Simulation summary

At the HSE06 level, a nearest-neighbor O_N–B_N pair in h-boron nitride (at the measured lattice, charge 0, spin 1/2, about C1 symmetry, nucleus: B with 1 N at 1.42 Å, 1 O at 1.53 Å and 1 B at 1.55 Å, 1.55 Å from the atom with the most spin) (remark: in a test radical the isotropic part was over 25% off the all-electron value) shows a principal ¹¹B hyperfine value (smallest in size) of 10.1 MHz, a principal ¹¹B hyperfine value (middle in size) of -18.6 MHz, a principal ¹¹B hyperfine value (largest in size) of -20.8 MHz and a core-polarization part of the isotropic ¹¹B hyperfine coupling of -12.0 MHz.